With transition-state theory on rev-vdW-DF2//r2SCAN+rVV10, we obtain for the reaction O-H* + Ru(cymene)(chd) → O-Ru(chd)(cymene·H)* (Ru(cymene)(chd) = (1,3-cyclohexadiene)(p-cymene)ruthenium) on amorphous HfO2 with 6.7 OH per nm² (1.19 nm² cell, gas at 10 Pa) (remark: this method missed its lab check on sticking probabilities; a lower path may exist; one patch of a glass that a learned potential made; with estimated vibrations) a log10 of the surface reaction rate constant relative to the adsorbed state, k in s⁻¹, T = 250 °C of -1.7.

Calculations on the reaction O-[C5H15N2Si]* + Ru(EtCp)2 → O-Ru(EtCp)* + [C5H15N2Si]EtCp (Ru(EtCp)2 = bis(ethylcyclopentadienyl)ruthenium) at a full inhibitor layer of tris(dimethylamino)(methyl)silane (bound by SiMe(NMe2)3 + H* → SiC5H15N2* + C2H7N; 0.7 per nm²) on methylated amorphous SiO2 (a model of SiOCH), with 2.8 Si-CH3 and 1.4 OH per nm² (1.45 nm² cell, gas at 10 Pa) with transition-state theory on rev-vdW-DF2//r2SCAN+rVV10 (remark: not checked against measurements; from a constrained structure, not a true saddle; one patch of a glass that a learned potential made; the slab may have a lower form; with estimated vibrations) yield a log10 of the surface reaction rate constant relative to the adsorbed state, k in s⁻¹, T = 250 °C of -26.3.

Calculations on the reaction N-H* + SiH3(NSi2H6) → N-SiH3* + disilazane on NH₂/NH-terminated amorphous Si₃N₄ (4.3 NH₂/nm², 4.3 NH/nm²) (1.16 nm² periodic slab, gas held at 10 Pa) with transition-state theory on optB88-vdW//r2SCAN+rVV10 (remark: r2SCAN+rVV10 missed its lab check on sticking probabilities; its edge-sharing tetrahedra may be unusually reactive; one patch of a glass that a learned potential made; the slab has a lower form; with estimated vibrations) yield a log10 of the surface reaction rate constant relative to the adsorbed state, k in s⁻¹, T = 250 °C of 2.9.

Calculations on the reaction O-[C2H5]* + MoO2Cl2 → O-MoO2Cl* + [C2H5]Cl at a full inhibitor layer of iodoethane (bound by EtI + H* → C2H5* + HI; 4.5 per nm²) on amorphous Al₂O₃ surface bearing 7.2 OH groups per nm² (1.11 nm² periodic slab, gas held at 10 Pa) with transition-state theory on optB88-vdW//r2SCAN+rVV10 (remark: not checked against measurements; from a constrained structure, not a true saddle; one patch of a glass that a learned potential made; the slab has a lower form; with estimated vibrations) yield a log10 of the surface reaction rate constant relative to the adsorbed state, k in s⁻¹, T = 400 °C of 2.0.

With transition-state theory on rev-vdW-DF2//r2SCAN+rVV10, we obtain for the reaction [C4H9S]* + Ru(EtCp)(dmpd) → dmpd* + [C4H9S]Ru(EtCp) (Ru(EtCp)(dmpd) = (2,4-dimethylpentadienyl)(ethylcyclopentadienyl)ruthenium) at a full inhibitor layer of butanethiol (bound by BuSH → C4H9S* + ½ H2; 5.7 per nm²), less one molecule per cell, on bare Ru(0001) slab (1.57 nm² periodic slab, gas held at 10 Pa) (remark: not checked against measurements; a higher saddle may lie on the way; from a constrained structure, not a true saddle; with estimated vibrations) a log10 of the surface reaction rate constant relative to the adsorbed state, k in s⁻¹, T = 250 °C of -18.3.

Calculations on the reaction [S]* + AlCl3 → Cl* + [S]AlCl2* at a full inhibitor layer of butanethiol (bound by BuSH → C4H9* + S* + ½ H2; 2.7 per nm²) on bare W(110) (1.48 nm² cell, gas at 10 Pa) with transition-state theory on optB88-vdW//r2SCAN+rVV10 (remark: not checked against measurements; an unconfirmed saddle; with estimated vibrations) yield a log10 of the surface reaction rate constant relative to the adsorbed state, k in s⁻¹, T = 250 °C of -0.4.